Computed values

When the first saddle point along the Y–O bond-breaking path for YF2(H2O)-OY(OH)2(H2O) (Y2O3 cluster model) + HF + H3O⁺ in water (3 further explicit waters, etchant at 1 mol/L, its parts already together, a path on which the metal first binds the new group; at this point: Y-F forms) is calculated with ωB97M-V/SMD//B3LYP-D4, the Wiberg bond index of the Y–O bond to the leaving group is 0.46 and the forming-bond Y–F Wiberg index is 0.09.